DFT results

transition-state theory on rev-vdW-DF2//r2SCAN+rVV10 (no better than guessing on published processes) run on H-passivated Si₀.₅Ge₀.₅(100)-(2×1) surface, one H on each dimer atom, against amorphous SiO₂ with an OH density of 4.1 per nm², initial uptake of RuO4 with no inhibitor, p_precursor = 10 Pa (remark: this method missed its lab check on sticking probabilities; first steps on ideal surfaces, not a film's selectivity; one patch of a glass that a learned potential made; the limits are for a further step that takes 1 s or no time; the slab has a lower form; this approach missed its lab check on selectivity) finished: lower limit of [log10 R_uptake(H-terminated SiGe) − log10 R_uptake(SiO₂)] at 150 °C = 12.1, lower limit of [log10 R_uptake(H-terminated SiGe) − log10 R_uptake(SiO₂)] at 250 °C = 10.4, lower limit of [log10 R_uptake(H-terminated SiGe) − log10 R_uptake(SiO₂)] at 350 °C = 9.1, log10 uptake rate ratio (H-terminated SiGe over SiO₂, 150 °C, upper bound) = 24.6, log10 uptake rate ratio (H-terminated SiGe over SiO₂, 250 °C, upper bound) = 22.8, log10 uptake rate ratio (H-terminated SiGe over SiO₂, 350 °C, upper bound) = 21.4